Simulation summary

Compound & Case & Theory & Remark & Electron work function [eV] \\
\hline
WVS2Te2 & 2D sheet & PBE & doubtful & 4.63 \\
MoVS4 & 2D sheet, +2% uniaxial strain in its plane, at right angles to a shortest lattice vector & PBEsol & - & 6.02 \\
Zr2SSe2Te & 2D sheet & PBE & doubtful & 5.15 \\
CrTe2 & sheet & PBE & - & 5.13 \\
NbSSe & 2D sheet, on the lattice of MoSSe & r²SCAN & doubtful & 5.56 \\
CuBrCl & 2D sheet & PBE & doubtful & 6.38 \\
Ta2PdSe6 & 2D sheet, -1.6% uniaxial strain in its plane, at right angles to a shortest lattice vector & PBEsol & - & 5.13 \\
WMoTe4 & sheet, +1.5% biaxial strain in its plane & PBE & - & 4.51 \\
NbW2S3Se3 & 2D sheet & r²SCAN & - & 5.63 \\
SbVTe4 & 2D sheet & PBE & - & 5.04 \\
NbMoTe4 & 2D sheet, -0.5% biaxial strain in its plane & PBEsol & - & 4.85 \\
Ta4MoS10 & 2D sheet & r2SCAN+SOC & - & 6.00 \\
vanadium diselenide & 2D sheet, +3% uniaxial strain along a shortest lattice vector, other dimensions held & PBE & - & 5.04 \\
WReS4 & 2D sheet & LDA & - & 4.48 \\
ordered PtS0.5Te0.5 & 2D sheet & PBEsol & doubtful & 4.62 \\
iron telluride & 2D sheet & HSE06 & doubtful: this k-mesh is coarse for a metal & 4.97 \\
TiSe2 & sheet & PW91 & - & 5.39 \\
tantalum disulfide & 2D sheet, +0.8% biaxial strain in its plane & r²SCAN & - & 6.09 \\
CoMoS2Se2 & 2D sheet, +1.5% uniaxial strain in its plane, at right angles to a shortest lattice vector & PBE & - & 4.92 \\
SnSeTe & 2D sheet, on the lattice of WSeTe & PBEsol & doubtful & 5.46 \\
TaMoO4 & sheet, +0.75% biaxial strain in its plane & LDA+U & - & 7.67 \\
GeIn2Te4 & 2D sheet & r²SCAN & - & 5.35 \\
SbNbTe4 & 2D sheet, +3% uniaxial strain in its plane, at right angles to a shortest lattice vector & LDA & - & 4.72 \\
niobium dioxide & 2D sheet & PBE+U & - & 7.04 \\
MoReS4 & 2D sheet, +2.4% biaxial strain in its plane & PBE & - & 4.35 \\
vanadium dioxide & 2D sheet & PBE & - & 7.91 \\
NbMoSe4 & 2D sheet, +2.25% biaxial strain in its plane & revPBE & - & 5.47 \\
NbWS4 & sheet & LDA & - & 6.08 \\
gold difluoride & 2D sheet & LDA & - & 6.51 \\
copper(II) selenide & 2D sheet & HSE06 & doubtful: this k-mesh is coarse for a metal & 5.97 \\
NiO & sheet & MS2 & - & 4.77 \\
MgP2ZrS6 & 2D sheet & PBE & doubtful: the cells may be in different spin or electronic states, so their differences needn't come from the stated change & 4.24 \\